DFT results

Crystal & Case & Method & Remark & ΔE vs. rutile [meV per formula unit] \\
\hline
α-PbO2-type TiO2 with 4 F for O and 1 Ti vacancy in 16 formula units & lowest arrangement found, stress-free & r2SCAN+rVV10 & this method missed its lab check; these methods wrongly put other TiO2 phases below rutile; the α-PbO2-type cell's phonons weren't tested & -21.8 \\
anatase-type TiO$_{2}$ with Ti-site co-doping by 1 Al and 1 Sb per 16 formula units & energetically preferred among sampled configurations, mechanically free & r2SCAN+rVV10 & this method missed its lab check; these methods wrongly put other TiO2 phases below rutile & 35.7 \\
α-PbO2-type TiO2 with 5 Ge for Ti in 8 formula units & one quasi-random cell, stress-free & DFT (LDA) & the same calculation in r2SCAN+rVV10 missed its lab check; these methods wrongly put other TiO2 phases below rutile; the α-PbO2-type cell's phonons weren't tested & 4.9 \\
anatase TiO2 with 2 Sc for Ti and 1 Mo for Ti in 8 formula units & lowest arrangement found, stress-free & r2SCAN+rVV10 & this method missed its lab check; these methods wrongly put other TiO2 phases below rutile & 27.5 \\
α-PbO$_{2}$ form of TiO$_{2}$ co-doped on the Ti sublattice with 1 Al and 1 Ta per 16 formula units & energetically preferred among sampled configurations, mechanically free & DFT-PBEsol & the same calculation in r2SCAN+rVV10 missed its lab check; these methods wrongly put other TiO2 phases below rutile; the α-PbO2-type cell's phonons weren't tested & -15.5 \\
anatase TiO2 with 4 Al for Ti and 4 Sb for Ti in 8 formula units & lowest arrangement found, stress-free & DFT-PBEsol & the same calculation in r2SCAN+rVV10 missed its lab check; these methods wrongly put other TiO2 phases below rutile & 180.7 \\
α-PbO$_{2}$ form of TiO$_{2}$ co-doped on the Ti sublattice with 2 Ga and 2 Sb per 8 formula units & energetically preferred among sampled configurations, mechanically free & r2SCAN+rVV10 & this method missed its lab check; these methods wrongly put other TiO2 phases below rutile; the α-PbO2-type cell's phonons weren't tested & 32.2 \\
α-PbO$_{2}$-type TiO$_{2}$ supercell (8 formula units) containing 1 P_Ti and 1 N_O substitutional defects & energetically preferred among sampled configurations, mechanically free & DFT (LDA) & the same calculation in r2SCAN+rVV10 missed its lab check; these methods wrongly put other TiO2 phases below rutile; the α-PbO2-type cell's phonons weren't tested & 12.6 \\
α-PbO2-type TiO2 with 5 Hf for Ti in 8 formula units & one quasi-random cell, stress-free & r2SCAN+rVV10 & this method missed its lab check; these methods wrongly put other TiO2 phases below rutile; the α-PbO2-type cell's phonons weren't tested & -43.1 \\
anatase TiO$_{2}$ with 1 Ti replaced by Zr in a supercell of 16 formula units & vanishing stress tensor & DFT-PBEsol & the same calculation in r2SCAN+rVV10 missed its lab check; these methods wrongly put other TiO2 phases below rutile & -63.4 \\
anatase-type TiO$_{2}$ with Ti-site co-doping by 1 Al and 1 Sb per 8 formula units & energetically preferred among sampled configurations, mechanically free & HSE06 on r2SCAN+rVV10 geometries & the same calculation in r2SCAN+rVV10 missed its lab check; these methods wrongly put other TiO2 phases below rutile & -29.7 \\
α-PbO2-type TiO2 with 2 Ga for Ti and 1 O vacancy in 8 formula units & lowest arrangement found, stress-free & DFT-PBEsol & the same calculation in r2SCAN+rVV10 missed its lab check; these methods wrongly put other TiO2 phases below rutile; the α-PbO2-type cell's phonons weren't tested & 8.6 \\
anatase-type TiO$_{2}$ doped with 2 Ti-site Al and 2 O-site Cl per 8 formula units & energetically preferred among sampled configurations, mechanically free & DFT (LDA) & the same calculation in r2SCAN+rVV10 missed its lab check; these methods wrongly put other TiO2 phases below rutile & 22.1 \\
anatase-type TiO$_{2}$ with Ti-site co-doping by 1 Gd and 1 Ta per 8 formula units & energetically preferred among sampled configurations, mechanically free & DFT (LDA) & the same calculation in r2SCAN+rVV10 missed its lab check; these methods wrongly put other TiO2 phases below rutile & -53.6 \\
α-PbO$_{2}$-structured TiO$_{2}$ with 5 Sn replacing Ti for every 8 formula units & one special quasirandom structure, stress-free & r2SCAN+rVV10 & this method missed its lab check; these methods wrongly put other TiO2 phases below rutile; the α-PbO2-type cell's phonons weren't tested & -6.8 \\
brookite TiO2 with 2 Mg for Ti and 2 O vacancies in 8 formula units & energetically preferred among sampled configurations, mechanically free & HSE06 on r2SCAN+rVV10 geometries & the same calculation in r2SCAN+rVV10 missed its lab check; the rutile cell is probably only metastable; the brookite cell is partly reconstructed; these methods wrongly put other TiO2 phases below rutile; the brookite cell's phonons weren't tested & -151.9 \\